Calculated properties

Compound  Symmetry  System  Method  IP [eV]
barium aluminum sulfide BaAl$_2$S$_4$  No. 125  (1 0 0) slab, film thickness 3.8 Å  HISS+SOC  6.9